## monoclinic HfO2 (P2_1/c, no. 14), aluminum-tantalum pair (Al(Hf)–Ta(Hf)), charge -1, spin 1/2, about C1 symmetry, nucleus: O with 1 Al at 2.10 Å, 2 Hf at 2.15 to 2.36 Å and 1 Ta at 2.23 Å, 2.23 Å from the atom with the most spin
HSE06 hybrid DFT results
principal ¹⁷O hyperfine value (smallest in size): 3.00 MHz
principal ¹⁷O hyperfine value (middle in size): 4.99 MHz
principal ¹⁷O hyperfine value (largest in size): -6.52 MHz
core-polarization part of the isotropic ¹⁷O hyperfine coupling: 1.16 MHz

## m-ZrO2, nitrogen-scandium pair (N(O)–Sc(Zr)), charge +1, spin 1/2, on the O site with 3 Zr at a mean 2.09 Å, about C1 symmetry, nucleus: O with 2 Zr at 2.03 to 2.12 Å and 1 Sc at 2.12 Å, 2.65 Å from the atom with the most spin
HSE06 hybrid DFT results
principal ¹⁷O hyperfine value (smallest in size): -0.90 MHz
principal ¹⁷O hyperfine value (middle in size): -1.36 MHz
principal ¹⁷O hyperfine value (largest in size): -11.8 MHz
core-polarization part of the isotropic ¹⁷O hyperfine coupling: 2.74 MHz

## bixbyite In2O3 (Ia-3, no. 206), nitrogen-zinc pair (N(O)–Zn(In)), charge +2, spin 1, on the In site with 6 O at a mean 2.19 Å, about C1 symmetry, nucleus: O with 1 N at 1.26 Å, 1.26 Å from the atom with the most spin
HSE06 hybrid DFT results
principal ¹⁷O hyperfine value (smallest in size): 25.2 MHz
principal ¹⁷O hyperfine value (middle in size): -45.4 MHz
principal ¹⁷O hyperfine value (largest in size): -61.7 MHz
core-polarization part of the isotropic ¹⁷O hyperfine coupling: 42.8 MHz

## alpha-quartz GeO2 (P3121), Al on Ge's site next to a vacancy of O, charge 0, spin 1/2, about C1 symmetry, nucleus: O with 2 Ge at 1.74 to 1.76 Å, 1.76 Å from the atom with the most spin
HSE06 hybrid DFT results
principal ¹⁷O hyperfine value (smallest in size): -67.2 MHz
principal ¹⁷O hyperfine value (middle in size): -67.7 MHz
principal ¹⁷O hyperfine value (largest in size): -104 MHz
core-polarization part of the isotropic ¹⁷O hyperfine coupling: 8.21 MHz

## ordered Hf0.5Zr0.5O2 (Pc, no. 7), gallium-tungsten pair (Ga(Hf)–W(Hf)), polar orthorhombic phase, Hf and Zr in alternate (001) planes, charge -2, spin 3/2, about C1 symmetry, nucleus: O with 2 Zr at 2.11 to 2.23 Å, 1 W at 2.19 Å and 1 Hf at 2.26 Å, 2.19 Å from the atom with the most spin
HSE06 hybrid DFT results
principal ¹⁷O hyperfine value (smallest in size): -0.45 MHz
principal ¹⁷O hyperfine value (middle in size): -4.77 MHz
principal ¹⁷O hyperfine value (largest in size): -5.77 MHz
core-polarization part of the isotropic ¹⁷O hyperfine coupling: 1.24 MHz

## wurtzite ZnO (P6_3mc, no. 186), lithium-vacancy pair (Li(Zn)–V(O)), charge 0, spin 1/2, about Cs symmetry, nucleus: O with 4 Zn at 1.94 to 1.99 Å, 1.94 Å from the atom with the most spin, mean of 2 alike, the lower in isotropic coupling's size of 2 such
HSE06 hybrid DFT results
remark: this charge is never the stable one
principal ¹⁷O hyperfine value (smallest in size): -13.2 MHz
principal ¹⁷O hyperfine value (middle in size): -13.2 MHz
principal ¹⁷O hyperfine value (largest in size): -23.3 MHz
core-polarization part of the isotropic ¹⁷O hyperfine coupling: 2.46 MHz

## α-Al2O3 (R-3c, no. 167), magnesium on the aluminum site (Mg(Al)), charge +1, spin 1, about C1 symmetry, nucleus: O with 4 Al at 1.88 to 2.04 Å, 7.21 Å from the atom with the most spin
HSE06 hybrid DFT results
principal ¹⁷O hyperfine value (smallest in size): 3.80 MHz
principal ¹⁷O hyperfine value (middle in size): 3.82 MHz
principal ¹⁷O hyperfine value (largest in size): -42.7 MHz
core-polarization part of the isotropic ¹⁷O hyperfine coupling: 13.0 MHz

## HfSiO4 (I41/amd), F on O's site next to F on O's site, charge +1, spin 1/2, about C2 symmetry, nucleus: O with 1 Si at 1.63 Å and 2 Hf at 2.13 to 2.31 Å, 3.22 Å from the atom with the most spin, mean of 2 alike
HSE06 hybrid DFT results
remark: this charge is never the stable one
principal ¹⁷O hyperfine value (smallest in size): -4.10 MHz
principal ¹⁷O hyperfine value (middle in size): -4.15 MHz
principal ¹⁷O hyperfine value (largest in size): -7.92 MHz
core-polarization part of the isotropic ¹⁷O hyperfine coupling: 0.72 MHz

## hexagonal La2O3 (P-3m1), N on O's site next to Si on La's site, charge +3, spin 1/2, on the O site with 4 La at a mean 2.39 Å, about C1 symmetry, nucleus: O with 5 La at 2.41 to 2.99 Å, 3.13 Å from the atom with the most spin
HSE06 hybrid DFT results
principal ¹⁷O hyperfine value (smallest in size): -2.04 MHz
principal ¹⁷O hyperfine value (middle in size): -2.06 MHz
principal ¹⁷O hyperfine value (largest in size): -14.0 MHz
core-polarization part of the isotropic ¹⁷O hyperfine coupling: 3.35 MHz

## tetragonal rutile SnO2, chromium on the tin site (Cr(Sn)), charge +2, spin 1, about C2v symmetry, nucleus: O with 1 Cr at 1.88 Å and 2 Sn at 2.13 to 2.16 Å, 1.88 Å from the atom with the most spin, mean of 4 alike
HSE06 hybrid DFT results
principal ¹⁷O hyperfine value (smallest in size): 2.50 MHz
principal ¹⁷O hyperfine value (middle in size): -2.65 MHz
principal ¹⁷O hyperfine value (largest in size): 5.64 MHz
core-polarization part of the isotropic ¹⁷O hyperfine coupling: -2.01 MHz

## Si2N2O (Cmc21), Co on Si's site, charge -1, spin 2, about C1 symmetry, nucleus: O with 1 Si at 1.59 Å and 1 Co at 1.79 Å, 1.79 Å from the atom with the most spin
HSE06 hybrid DFT results
principal ¹⁷O hyperfine value (smallest in size): -16.1 MHz
principal ¹⁷O hyperfine value (middle in size): -18.5 MHz
principal ¹⁷O hyperfine value (largest in size): -25.7 MHz
core-polarization part of the isotropic ¹⁷O hyperfine coupling: 6.23 MHz

## β-Ga2O3 (C2/m, no. 12), aluminum-lithium pair (Al(Ga)–Li(Ga)), charge +1, spin 3/2, on the Ga site with 4 O at a mean 1.84 Å and the Ga site with 6 O at a mean 2.00 Å, about C1 symmetry, nucleus: O with 3 Ga at 1.85 to 2.01 Å, 4.93 Å from the atom with the most spin
HSE06 hybrid DFT results
remark: the ground state is unsure
principal ¹⁷O hyperfine value (smallest in size): -3.83 MHz
principal ¹⁷O hyperfine value (middle in size): -3.91 MHz
principal ¹⁷O hyperfine value (largest in size): -28.7 MHz
core-polarization part of the isotropic ¹⁷O hyperfine coupling: 6.97 MHz